Simulation summary

Compound & Symmetry & Functional & me* (DOS) [m0] & Effective conduction band density of states (300 K) [per cm³] & CB1–CB2 separation within the CBM spin channel [eV] & Hole effective mass [m0] & Density of states effective mass of holes [m0] & Effective density of states in the valence band at room temperature [per cm³] \\
\hline
AcMo2O7Rb & P4/mmm & r2SCAN+U & 8.5 & 6.3e+20 & 0.00 & 2.2 & 5.7 & 3.4e+20 \\